| Crystal | Symmetry | System | Method | Remark | Result |
|---|---|---|---|---|---|
| CoCu$_3$Pt$_2$ | Pmmm | - | PBEsol | without LO-TO splitting | highest optical phonon frequency at Γ 241 cm^-1 |
| Al$_2$Rb$_2$SSe$_3$ | P1 | at 1 GPa | HSE06 | - | distance from Al to its farthest first-shell neighbor 2.390 Å; ΔV/V -6.357 % |
| WPdSi | Pnma | on the lattice of TiPdSi | PBEsol | - | electronic DOS in a window of about ±0.4 eV centered on the Fermi energy 0.580 states/eV per atom |
| ordered HfS$_{1.5}$Te$_{0.5}$ | C2/m | - | rev-vdW-DF2 | - | average volume per atom 24.1 Å3/atom |